DFT results

Mo((CH3)3CN)2Cl2/H2O thermal ALD process for Mo on Mo(110), doses: 10 Pa for 2 s then 100 Pa for 10 s, with 5 s purges | a mean-field microkinetic model on optB88-vdW//rev-vdW-DF2 (worse than guessing on published processes) (remark: this model missed its lab check; the model has no sink for the precursor's carbon, so any that stays limits growth; saturation is unsure, as dense layers rebuild the surface; no growth of Mo, with solid MoO2 favoured; that may be false, as this functional puts deposition too far uphill) | net areal density of Mo atoms added per cycle at 400 °C: 0.00 atoms/nm²